Compound	Space group	Method	VRH shear modulus G [GPa]	E_VRH [GPa]	C11 [GPa]	C12 [GPa]	C13 [GPa]	C33 [GPa]
Cd3Zn4Te7	R3m	Stillinger-Weber (force field)	20.59	54.19	84.60	37.25	31.34	74.77
rhombohedral CdHg₆Se₅Te₂	R3m, no. 160	SevenNet-l3i5 (machine-learned potential)	12.27	33.33	60.27	31.48	26.74	61.75